DFT results

DD-PBE0 on HSE06 geometries predicts that a Ti atom occupying a Hf lattice site paired with a Sr atom occupying a Hf lattice site in baddeleyite-type HfO2 (charge -1, spin 1/2, about C1 symmetry, nucleus: Sr with 7 O at 2.27 to 2.55 Å, part of the defect, 4.45 Å from the atom with the most spin) (remark: this charge is never the stable one; the isotropic part lacks core polarization) has an isotropic HFC of ⁸⁷Sr of -8.02 MHz and a ⁸⁷Sr anisotropic hyperfine coupling b (A∥ = a + 2b) of -2.16 MHz.